Simulation summary

Crystal, Theory, Height of the titanium atom over the uppermost atoms of the pristine surface [angstrom], Distance of Ti from the ideal lattice position [angstrom], d_min(Ti–Ni) [angstrom], d_min(Ti–Al) [angstrom], Bader charge of the titanium atom [e], Maximum relaxation distance of any host atom [angstrom]
Ti in place of one Al atom 2.9 Å below the Al-terminated NiAl(100) surface, rev-vdW-DF2, -2.82, 0.03, 2.51, 2.89, 1.24, 0.07